Calculated properties

1. silver selenide AgSe in F-43m, #216, (110) slab, 10.5 Å film: GGA-PBE work function 5.8 eV
2. Zr2N2O in Pnma, (001) surface, 12.6 Å film: PET-MAD-S 1.6 (machine-learned potential) surface energy 2.2 J/m2
3. (110)-oriented ordered W0.5Mo0.5GeSi surface in C2/m, #12, 9.0 Å film: r²SCAN density of states within about 0.2 eV of the Fermi level 0.454 states/eV per atom
4. β-Ga2O3: PBE+D3 calculated smallest direct gap 2.265 eV; vs expt.: smallest direct gap = 4.9 eV (β, ARPES)
5. (010)-oriented intermetallic Ni2Cu3Al5 surface in Cm, #8, 4.0 Å film: GGA-PBEsol density of states within about 0.2 eV of the Fermi level 0.499 states/eV per atom
6. Cd2AsCl in R3m, #160: PET-OMat-S (machine-learned potential) shear modulus (Hill average) 7.88 GPa, Young's modulus (Hill average) 21.33 GPa, elastic constant C11 56.42 GPa, elastic constant C12 37.04 GPa, elastic constant C13 10.65 GPa, elastic constant C33 23.50 GPa
7. (11-20)-oriented intermetallic NiAl surface in R-3m, #166, 5.4 Å film: DFT-LDA surface energy 2.0 J/m2
8. brookite TiO2 in Pbca, #61: GGA-PBE calculated band gap 2.4 eV; vs expt.: band gap = 3.2 eV (brookite, direct)
9. LiScTeSe in R3m, #160: revPBE volume 31 Å³/atom
10. hafnium platinum sulfide HfPtS4 in P2/m, #10: GGA-PBEsol hole mass (harmonic mean over directions) 0.547 m_e
11. cobalt fluoride CoF3 in R-3c, #167, (10-10) slab, 7.4 Å film: PBE+U (remark: not the ground state) net moment 1.0 μB/atom
12. hafnium niobium oxide HfNbO4 in I41/a, #88, (001) slab, 10.4 Å film: r²SCAN density of states within about 0.2 eV of the Fermi level 0.543 states/eV per atom
13. gallium aluminum nitride GaAl2N3 in P3m1, #156, Sc on the Al site (site 3 of 4), 1 in 16: GGA-PBE (remark: doubtful: it includes the strain energy of another functional's geometry) substitution energy 0.0 eV
14. indium aluminum oxide InAlO3 in R32, #155: GGA-PBE energy of formation -2.2 eV/atom
15. ScInGa2Al4O12 in P1: revPBE calculated band gap 3.3 eV
16. (100)-oriented alpha-CdSO4 surface, 13.0 Å film: r²SCANh+D4 electron affinity 4.0 eV
17. ruthenium palladium silicide RuPdSi4 in R-3m, #166, (11-20) slab, 8.1 Å film: GGA-PBE density of states within about 0.2 eV of the Fermi level 0.424 states/eV per atom
18. TlVC2 in R3m, (11-20) surface, 7.0 Å film: DFT-LDA electron affinity 4.0 eV
19. 4H-CdI2 in P63mc, sheet, 2 layers: r²SCAN+D3(BJ) ionization energy 6.6 eV
20. intermetallic Pt3Ag2 in C2/m, #12: EAM (force field) (remark: without LO-TO splitting) top optical phonon 198 cm-1
21. (10-10)-oriented NiAs-type TiS surface, 5.5 Å film: DFT-LDA mean distance to the nearest neighbour 2.366 Å, distance between the film's outermost nuclei 4.654 Å, shortest distance between two atoms 2.347 Å
22. RhCd2 in P4/mmm, Pd substituting for Rh, under -0.8% of biaxial strain in the (001) plane, 25% Pd: r²SCAN+rVV10 density of states within about 0.4 eV of the Fermi level 0.291 states/eV per atom
23. Ge in P63/mmc, #194, substitutional Mg dopant (site 1 of 2), 1 in 36: GGA-PBE density of states within about 0.4 eV of the Fermi level 0.435 states/eV per atom
24. In5GaTe4Se2, nanosheet: LAK (remark: doubtful: it includes the strain energy of another functional's geometry) energy of formation -0.5 eV/atom